{"formula": "orthorhombic CsNiTaTeSe2", "sg": "Cmcm, no. 63", "xc": "r2SCAN+rVV10", "formation energy from the elements [eV atom⁻¹]": -0.80}
{"formula": "AgBaGdTe3", "sg": "Cmcm", "xc": "r2SCAN+rVV10", "formation energy from the elements [eV atom⁻¹]": -1.48}
{"formula": "orthorhombic CaSn2F6", "sg": "Ibam, no. 72", "xc": "PBE", "formation energy from the elements [eV atom⁻¹]": -2.80}
{"formula": "hexagonal LaHBr2", "sg": "P63/mmc, no. 194", "xc": "optB86b-vdW", "formation energy from the elements [eV atom⁻¹]": -1.66}
{"formula": "hexagonal LiMn6Sb6", "sg": "P-62m, no. 189", "xc": "r²SCAN", "formation energy from the elements [eV atom⁻¹]": -0.24}
{"formula": "monoclinic Ni2ZnB", "sg": "P21/m, no. 11", "xc": "r²SCAN", "formation energy from the elements [eV atom⁻¹]": -0.28}
{"formula": "cubic RhAs3", "sg": "Im-3, no. 204", "xc": "r²SCAN", "formation energy from the elements [eV atom⁻¹]": -0.49}
{"formula": "cubic La3Cd", "sg": "Pm-3m, no. 221", "case": "no spin", "xc": "r²SCAN", "formation energy from the elements [eV atom⁻¹]": -0.16}
{"formula": "Mg3Nb2O8", "sg": "R-3m", "xc": "PBE", "formation energy from the elements [eV atom⁻¹]": -2.68}
{"formula": "hexagonal Cs2KAs", "sg": "P63/mmc, no. 194", "xc": "PBE", "formation energy from the elements [eV atom⁻¹]": -0.25}
{"formula": "monoclinic Na3Cr5O8", "sg": "P2/m, no. 10", "xc": "r2SCAN+U", "formation energy from the elements [eV atom⁻¹]": -2.09}
{"formula": "CsVI3", "sg": "P63/mmc", "xc": "PBE", "formation energy from the elements [eV atom⁻¹]": -0.94}